First-principles data

| Formula | Symmetry | Case | Theory | Remark | Result |
|---|---|---|---|---|---|
| NiPtTi$_2$Si$_2$ | R3m | [11-20] axis strained uniaxially by -1.2% | LAK | - | energy relative to the unstrained structure 1.583 meV/atom; uniaxial stress (tension positive) -2.746 GPa |
| MoTiSi$_6$C$_8$ | R3m | pressurized to 15 GPa | r²SCAN | - | average volume per atom 10 Å³/atom |
| MoFe$_3$Nb$_2$ | R-3m | - | SevenNet-0 (machine-learned potential) | - | average volume per atom 14 Å³/atom |
| ordered Mg$_{0.5}$Cd$_{0.5}$Cl | C2/m | - | rVV10 | doubtful | electron band mass 0.18 m_e |